{"formula": "antipolar orthorhombic (Pbca) Hf0.25Zr0.75O2 doped with 3.12 cat.% Mg, charge-compensated by oxygen vacancies on 1.56% of the O sites", "case": "fully relaxed, single Zr24Hf7MgO63 SQS", "xc": "r2SCAN", "remark": "not checked against measurements", "shortest edge of the pseudocubic cell [Å]": 5.035, "middle edge of the pseudocubic cell [Å]": 5.101, "longest edge of the pseudocubic cell [Å]": 5.252}
{"formula": "monoclinic (P21/c) HfO2 with La on 12.5% of the cation sites and compensating vacancies on 3.12% of the O sites", "case": "clamped to the polar phase's (001) plane at +2% biaxial strain, in its own lowest orientation, one quasi-random Hf28La4O62 cell", "xc": "PBEsol", "remark": "not checked against measurements", "shortest edge of the pseudocubic cell [Å]": 5.188, "middle edge of the pseudocubic cell [Å]": 5.193, "longest edge of the pseudocubic cell [Å]": 5.366}